Calculated properties

| Compound | Space group | Functional | Heat of formation [eV per atom] | lab value |
|---|---|---|---|---|
| Nb3In | No. 223 | PBE | 0.02 | - |
| NiFeOF3 | No. 12 | r2SCAN | -2.14 | - |
| CaN | No. 166 | HSE06 | -0.15 | - |
| CsFe2O4 | No. 190 | r2SCAN | -1.62 | - |
| Os2ReS4Cl3 | I4/m | PBE | -0.54 | - |
| Rh2O3 | Fddd | r2SCAN | -0.73 | Rh2O3 (phase not stated): formation enthalpy = -383 kJ/mol (298 K) |
| KHg5Cl11 | No. 12 | r2SCAN+D3 | -1.02 | - |
| LiMgAuC4 | No. 5 | r2SCAN | 0.31 | - |